{"compound": "ordered In0.5Ga0.5P", "space_group": "Pmn21", "system": "Pm order with 50% unlike pairs", "experimental value": "In0.5Ga0.5P (alloy): band gap 1.99 eV (13 K, direct)", "method": "PBE", "calculated band-gap energy [eV]": 0.79}
{"compound": "Heusler LiAg2Sn", "method": "BLYP", "calculated band-gap energy [eV]": 0.00}
{"compound": "Rb2AgPO4", "space_group": "P21/m", "system": "at 3 GPa", "method": "PBE0@PBE", "calculated band-gap energy [eV]": 4.96}
{"compound": "ordered Hf0.5Zr0.5O2", "space_group": "P-4m2", "method": "HSE06@PBE", "calculated band-gap energy [eV]": 6.26}